DFT results

We ran RPBE on Si on Pd's site paired with one Pd vacancy in palladium monosilicide (Pnma) (remark: the same calculation in r2SCAN missed its lab check on diffusion in compounds) and found that its effective formation energy (stoichiometric crystal at 300 °C) is 1.82 eV.
When atomic H adsorbed on Rh(111) precovered with 6.0 Cl per nm² (1.01 nm² cell) is calculated with optB88-vdW//rev-vdW-DF2 (remark: the same calculation in rev-vdW-DF2 missed its lab check on clean surfaces), the formation energy (against H2(g)) is -0.27 eV and the change in adsorption energy from the clean surface (positive if weaker) is 0.19 eV.